Q: What does HSE06 give for the complex formed by a substitutional carbon impurity and a substitutional boron impurity in alpha-Ge?
A: The binding energy (positive if bound) for E_F at the VBM is -0.46 eV, the binding energy (positive if bound) for E_F at midgap is -0.46 eV, the binding energy (positive if bound) for E_F at the CBM is -0.46 eV and the binding energy (positive if bound) for neutral pair from neutral constituents is -0.46 eV.

Q: What does HSE06 give for Mg on Cu's site next to a vacancy of O in Cu2O in Pn-3m (remark: Mg_Cu–v_O(0) has rearranged away from the named sites)?
A: The binding energy (positive if bound) for neutral pair from neutral constituents is 0.37 eV.